Computed values

We ran ωB97M-V//PBE0-D3(BJ) on the gas-phase reaction TaF4(NEtMe) → TaF4(NHMe) + C2H4 (remark: not checked against measurements) and found that its ΔH_rxn at 298 K is 75.7 kJ mol⁻¹, its Gibbs free energy change of the reaction at 298 K and 1 bar is 29 kJ mol⁻¹, its Gibbs free energy change of the reaction at 500 K and 1 bar is -5 kJ mol⁻¹ and its Gibbs free energy change of the reaction at 700 K and 1 bar is -39 kJ mol⁻¹. When the metathesis reaction RhF6 + AlH(CH3)2 → RhHF5 + Al(CH3)2F in the gas phase is calculated with CCSD(T)//ωB97X-D3(BJ) (remark: not checked against measurements; a large T1 diagnostic; a species has a lower, rearranged form), the ΔrH(298 K) is -243.7 kJ mol⁻¹. When the gas-phase reaction IrCp(cod) + H2 → IrH(cod) + CpH (cod: 1,5-cyclooctadiene) is calculated with r²SCAN-D4//PBE0-D3(BJ) (remark: not checked against measurements), the ΔH_rxn at 298 K is 224.7 kJ mol⁻¹. When the gas-phase reaction Zr(NMe2)3(NEtMe) → Zr(NHMe)(NMe2)3 + C2H4 is calculated with ωB97M(2)//PBE0-D3(BJ) (remark: not checked against measurements), the ΔH_rxn at 298 K is 90.8 kJ mol⁻¹. We ran CCSD(T)//PBE0-D3(BJ) on the gas-phase reaction Al(vinyl)Cl2 → AlHCl2 + C2H2 (remark: not checked against measurements) and found that its ΔH_rxn at 298 K is 181.6 kJ mol⁻¹. We ran ωB97M(2)//PBE0-D3(BJ) on the gas-phase reaction Mg(OiPr)2 + H2O → Mg(OH)(OiPr) + iPrOH (remark: not checked against measurements) and found that its ΔH_rxn at 298 K is 1.2 kJ mol⁻¹. We ran CCSD(T)//PBE0-D3(BJ) on the gas-phase reaction HfCl3(NEt2) → HfCl3(NHEt) + C2H4 (remark: not checked against measurements) and found that its ΔH_rxn at 298 K is 80.4 kJ mol⁻¹. We ran r²SCAN-D4//ωB97X-D3(BJ) on the gas-phase reaction Ru(C2H5)Cp(CO) + SiH(OSiH3)3 → RuH(Si(OSiH3)3)(C2H5)Cp(CO) (second reactant: a molecular model of a hydride; surface modeled: silica) (remark: not checked against measurements; the bond is only partly broken in the product) and found that its ΔrH(298 K) is -117.5 kJ mol⁻¹.